compound & symmetry & system & functional & remark & result \\
\hline
HgBe4S5 & I-4m2 & -1% uniaxial strain along [110] & PET-OMAD-S+D3(BJ) (machine-learned potential) & - & strain energy 0.414 meV atom⁻¹; uniaxial stress σ (positive in tension) -0.858 GPa \\
HSbS$_{2}$ & C2/m & +2.4% biaxial strain in the (010) plane & LDA & - & strain energy 2.958 meV atom⁻¹; average in-plane normal stress (+ tensile, − compressive) 1.066 GPa \\
IrSbP & P2$_{1}$/c & +1.5% biaxial strain in the (001) plane & PBEsol & - & strain energy 9.414 meV atom⁻¹; average in-plane normal stress (+ tensile, − compressive) 5.335 GPa \\
V$_{2}$MoO$_{8}$ & Cmm2 & +2% uniaxial strain along [100] & PBEsol & - & strain energy 3.623 meV atom⁻¹; uniaxial stress σ (positive in tension) 4.639 GPa \\
Ca2InSbO6 & C2/m & +1.6% biaxial strain in the (100) plane, other dimensions held & MACE-MPA-0 (machine-learned potential) & - & strain energy 6.820 meV atom⁻¹; average in-plane normal stress (+ tensile, − compressive) 5.009 GPa \\
HfZrS$_{2}$Te$_{2}$ & P$\bar{3}$m1 & +1.5% biaxial strain in the (0001) plane, other dimensions held & rVV10 & doubtful & strain energy 4.609 meV atom⁻¹ \\
B$_{2}$NP & P3m1 & -1.5% biaxial strain in the (11-20) plane & MACE-MPA-0 (machine-learned potential) & - & strain energy 5.082 meV atom⁻¹; average in-plane normal stress (+ tensile, − compressive) -5.961 GPa \\
BN & F-43m & +2% uniaxial strain along [001] & r2SCAN & - & strain energy 5.568 meV atom⁻¹; uniaxial stress σ (positive in tension) 15.24 GPa \\
CsZnBiF$_{6}$ & P312 & -1.5% biaxial strain in the (10-10) plane & r2SCAN & - & strain energy 0.648 meV atom⁻¹; average in-plane normal stress (+ tensile, − compressive) -0.337 GPa \\
ottemannite (tin sesquisulfide) & - & +0.5% uniaxial strain along [010] & PBEsol & - & strain energy 0.127 meV atom⁻¹; uniaxial stress σ (positive in tension) 0.355 GPa \\
ordered MgS$_{0.5}$Te$_{0.5}$ & P3m1 & -3% uniaxial strain along [0001] & LDA & - & strain energy 3.501 meV atom⁻¹; uniaxial stress σ (positive in tension) -1.310 GPa \\
In5Ga2P5As2 & R3m & +1.5% biaxial strain in the (0001) plane & PET-MAD-S 1.6 (machine-learned potential) & - & strain energy 4.590 meV atom⁻¹; average in-plane normal stress (+ tensile, − compressive) 1.935 GPa \\